Compound; Symmetry; System; experiment; Theory; Remark; Result
Ga₃Al₂N₂Sb₃ (010) surface; #8; 3.8 Å film; -; HSE06 hybrid DFT; doubtful: it includes the strain energy of another functional's geometry; surface energy per unit area 0.05 J m⁻²
Ca2Bi3; C2/m; (100) surface, 12.0 Å film; -; HSE06 hybrid DFT; -; calculated VBM–CBM gap 0.00 eV
Ba₃Pd₂Ga₂ (100) surface; #71; 4.3 Å film; -; WC; doubtful: it includes the strain energy of another functional's geometry; surface energy per unit area 0.75 J m⁻²
LiAlSi2O6; C222; -; LiAlSi2O6 (α-spodumene, C2/c): formation enthalpy = -3055 kJ/mol, or -3.166 eV/atom; DFT (PBEsol); -; formation energy per atom -2.88 eV atom⁻¹
In₈Sn₃ (100) surface; #12; 15.3 Å film; -; HSE12; doubtful: it includes the strain energy of another functional's geometry; surface energy per unit area 0.39 J m⁻²
HfO2; P42/nmc; (100) surface, 5.3 Å film; bulk HfO2 (phase not stated): band gap = 5.55 eV; PBE0@PBE; doubtful: the cell's symmetry or starting geometry may have kept it from a lower structure; calculated VBM–CBM gap 4.98 eV
Ti3WAl2C2; P3m1; neutral C vacancy (next to 6 Ti), 32-atom cell; -; r2SCAN meta-GGA; -; "mean radial displacement of the defect's first coordination shell (positive outward) 0.066 Å; largest displacement of a host atom 0.066 Å"
LaCu2P2; P-3m1; (11-20) surface, 7.9 Å film; -; HSE06 hybrid DFT; -; density of states within about 0.2 eV of the Fermi energy 0.397 states/eV per atom
Cr4VTe8; P-3m1; Ti substituting for Cr (8-fold site), 1 in 8; -; r2SCAN meta-GGA; -; "density of states within about 0.4 eV of the Fermi energy 0.429 states/eV per atom; spin polarization ratio near the Fermi energy 63.04 %; net spin magnetisation per cell 24.46 Bohr magnetons; maximum spin magnetic moment on a single atom 3.450 Bohr magnetons"
Ca₂Zn₃Al; #194; -; -; PET-OMat-S (machine-learned potential); -; frequency of the lowest Γ-point optical mode (negative values denote imaginary frequencies) 76.40 cm-1
CaScCuS₃; #63; Sc-site Pb, 1 in 6; -; r2SCAN+rVV10; -; "calculated maximum gap around the Fermi energy 1.275 eV; calculated HOMO-LUMO gap 0.000 eV"
SrPtPoO₆; #149; -; -; optB86b-vdW; doubtful: it includes the strain energy of another functional's geometry; formation energy per atom -1.43 eV atom⁻¹